Crystal & Space group & System & experiment & Method & Remark & Result \\
\hline
BaInAlTe4 & P4/nbm & (100) surface, 12.8 Å film & - & HSE06 hybrid DFT & - & surface energy per unit area 0.18 J m⁻² \\
Ge3N4 & - & (0001) film, about 8 Å thick, with Sb for the outermost N & - & DFT (PBEsol) & - & calculated direct gap Eg,dir 0.722 eV \\
Cd3Zn2S3Te2(100) & I-4m2 & 8.4 Å thick & - & HSE06 hybrid DFT & - & E_vac − E_CBM 3.78 eV \\
Cd4AlGa3As4S4 & R3m & - & - & SevenNet-0 (machine-learned potential) & - & bulk modulus B0 52 GPa \\
Nb4W3(0001) & R-3m & 19.4 Å thick & - & HSE06 hybrid DFT & doubtful: it includes the strain energy of another functional's geometry & surface energy per unit area 3.39 J m⁻² \\
Au3Cu & Pm-3m & - & - & DFT-LDA & - & DOS within ~0.4 eV of EF 0.298 states/eV per atom \\
Sb4S2SeTe3 & Cm & - & - & rVV10 & - & formation energy -0.20 eV/atom \\
Rb3Na2AuSb2 & R-3m & (11-20) surface, 11.5 Å film & - & HISS & - & ionization potential 2.97 eV \\
MgAg3Ga3 & R-3 & - & - & PET-OMat-S (machine-learned potential) & - & elastic modulus C44 16.69 GPa; νH 0.325; polycrystalline longitudinal sound velocity 3.626 km/s; polycrystalline shear wave velocity 1.846 km/s; θD from elastic constants 227.0 K \\
Ca3Cu3Ga6Sn2Si & C2 & - & - & PET-OMAD-S (machine-learned potential) & - & mean atomic volume 19.2 Å^3/atom \\
Pb4S2SeTe & R-3m & Ga incorporated on the Pb sublattice (next to 3 S and 3 Se), 1 of 16 replaced & - & r2SCAN meta-GGA & - & substitutional energy 1.24 eV \\
La3CoAl3Sn2 & P31m & - & - & DFT-LDA & doubtful: the average over energy may be far from the value at the Fermi level itself, and can even change the other way & DOS within ~0.4 eV of EF 0.589 states/eV per atom \\
coesite (silica) & - & Zn incorporated on the Si sublattice (site 1 of 2), 1 of 8 replaced & - & WC & - & total spin moment per cell 2 Bohr magnetons; maximum local spin moment 0.463 Bohr magnetons \\
IrRh2CoO8 & Cmmm & neutral N interstitial, 24-atom cell & - & DFT (PBEsol) & - & maximum change in position of a host atom 0.842 Å \\
RhCo & P-3m1 & (10-10) surface, 9.0 Å film & - & SOGGA & - & net magnetization 0.90 μB/atom \\
GaInAs2(110) & Pmc21 & 7.2 Å thick & Ga0.5In0.5As (alloy, F-43m): band gap = 0.72 eV (polycrystal, 300 K, direct, n = 5e16 to 2.5e18 cm-3, photoconductivity) & HSE06 hybrid DFT & - & calculated direct gap Eg,dir 1.637 eV \\
CsAg2Br3 & Cmcm & Cl incorporated on the Br sublattice (4-fold site), 1 of 12 replaced & - & HSE06@PBE & - & calculated max. energy gap near EF 3.364 eV; calculated energy gap between occupied and unoccupied states 3.364 eV \\
La3IrO7 & Cmcm & Ru substituting for Ir, 1 in 4 & - & r2SCAN meta-GGA & - & lattice constant a 11.25 Å; b-axis lattice constant 7.446 Å; c 7.620 Å; average distance from the dopant site to its 6 nearest neighbors 1.976 Å; relative change in volume per atom -0.064 % \\
Nb2Au3(110) & I4/mmm & 6.1 Å thick & - & HSEsol & - & WF 4.51 eV \\
Sc4BBrCl4 & C2/m & - & - & DFT (PBEsol) & - & lowest zone-centre optic mode frequency (negative when imaginary) 65.24 cm^-1 \\
CaAg3Ga2 & P6/mmm & neutral interstitial N atom, calculated in a cell of 36 atoms & - & r2SCAN+SOC & - & DOS within ~0.4 eV of EF 0.346 states/eV per atom \\
FrGaSSe & P-1 & - & - & r2SCAN meta-GGA & doubtful & electron band mass 0.26 mₑ \\
Ba2Mg6Sn3(10-10) & P-62m & 7.6 Å thick & - & r2SCAN meta-GGA & - & average nearest-neighbor distance 3.018 Å; vertical distance between the film's topmost and bottommost nuclei 5.701 Å; closest atom–atom distance 2.861 Å \\
cubic TiS2 & Fd-3m & Y substituting for Ti, 1 in 16 & - & DFT (PBEsol) & - & lattice constant a 9.718 Å; average distance from the dopant site to its 6 nearest neighbors 2.659 Å; relative change in volume per atom 3.094 % \\